DFT results

## the reaction RuH(PF3)2* → Ru(PF3)2* + H* on Al-terminated RuAl(100)
rev-vdW-DF2 results
d_TS(Ru-H), breaking bond: 2.15 Å
modulus of the imaginary harmonic frequency of the transition structure on a rigid slab: 282 cm⁻¹
q_ads(TS), net Bader charge: -2.23 e
ΔE_ZPE‡ for the forward reaction: -0.08 eV